First-principles data

dried amorphous SiO2, with strained, exposed Si and 1.4 free OH per nm², C atom (bonded to 3 H and C) of intact adsorbed acetic acid, coverage 0.69 per nm² by r2SCAN on r2SCAN+rVV10 geometries (remark: one small patch, and a learned potential made the glass; the surface is metastable, as it has a lower form; at best metastable, as a reacted form is lower) => ground-state q_Bader(C) -0.01 e, Bader charge of C with the core hole (hole charge included) -1.10 e, gain in QTAIM electron population of the adsorbate due to the core hole (exaggerates the charge transfer) 0.10